Simulation summary

bare (100)-oriented silicon surface with asymmetric dimers in a primitive (2×2) pattern, surface Si atom (bonded to 3 Si, and to Si of the adsorbate; 0.3 Å below the adsorbate-free surface's top heavy atom) beside reacted trisilylamine (split into H8NSi3 (on Si) and H (on Si)), surface coverage 0.85 nm⁻² | HSE06 ΔSCF on r²SCAN+rVV10 geometries (remark: its lab check passed, but had no case like this; other products may be lower) | Si 2p3/2 XPS binding energy referred to the vacuum level of the surface before adsorption and calibrated to a single measured peak: 104.49 eV | Si 2p3/2 binding energy shift relative to the substrate peak: 0.20 eV